First-principles data

When an O atom (bonded to 1 Ga and 3 Zn; 3.17 Å from the defect) at an O vacancy (charge +2; the missing O was bonded to 3 In and 1 Zn; nearest metals Zn at 1.7 Å, In at 2.2 Å, In at 2.3 Å, Ga at 3.1 Å and Ga at 3.3 Å) in amorphous InGaZnO4 is calculated with r2SCAN (remark: not checked against measurements; a learned potential made the glass; includes a lasting rearrangement of the glass; without the cell's charged background, about 0.2 eV higher per unit of positive charge; with the core hole its sign may differ), the initial-state O 1s binding-energy shift (relative to its element's mean in the defect-free film) is 0.59 eV and the initial-state O 1s binding-energy shift (relative to the same atom without the defect) is -0.41 eV.